With DFT (r2SCAN), we obtain for Co3N (P6322) (+1.5% uniaxial strain along [0001], other dimensions held) a DOS near E_F (about ±0.2 eV) of 0.953 states/eV per atom, a spin polarisation of the electronic states near the Fermi level of -73.26 %, a largest single-site spin moment (m_max) of 1.332 μ_B, an E(ε) − E(0) of 2.129 meV atom⁻¹ and a uniaxial normal stress (compression negative) of 4.645 GPa.
Calculations on tetragonal SrCuGe3 (I4mm) with DFT (r2SCAN) yield a DOS near E_F (about ±0.2 eV) of 0.208 states/eV per atom.